compound, symmetry, case, theory, remark, result, measured
SrTiO3, Pm-3m, cubic perovskite structure, r2SCAN meta-GGA, "in r2SCAN the structure is unstable, or nearly so, even before it's strained", a 3.906 Å, "a = 3.905 Å (perovskite, 298 K)"
"Al2Cl6 adsorbed on hydroxylated α-Al2O3(0001), with 15.3 bridging OH per nm²", -, "coverage 0.73 per nm², intact", rev-vdW-DF2//r2SCAN+rVV10, "not checked against measurements; partly dissociated, with a bond stretched by over 18%", adsorption energy (negative if bound) -3.00 eV, -
F_O in low-density a-InGaZnO4 (4.75 g/cm³), -, "O site, d(In–O) = 2.11, 2.14, 2.26 Å in the defect-free cell", HSE06 (relaxed in HSE06), a learned potential made the glass; not checked against measurements; one site in one model, "ΔE_rxn of O vacancy filling (½F2 reference, charge 0 → +1, EF = EC, negative when favored) -4.07 eV; ΔE_rxn of O vacancy filling (½F2 reference, charge +2 → +1, EF = EC, negative when favored) -5.19 eV", -
"O-precovered Ru(0001) (0.25 ML, hcp sites, 2×2)", -, "C atom (in C7H9; bonded to H and 2 C, and to Ru of the surface; C-C 1.43 to 1.45 Å, C-surface Ru 2.23 Å; one of 3 alike) of the adsorbed product of the step Ru(EtCp)2 → Ru(EtCp)* + EtCp*, adsorbate coverage of 0.99 per nm²", PBEsol ΔSCF on r2SCAN+rVV10 geometries, "its lab check passed, but had no case like this; the product may have lower forms", Fermi-referenced C 1s XPS binding energy calibrated to a single measured peak 284.20 eV, -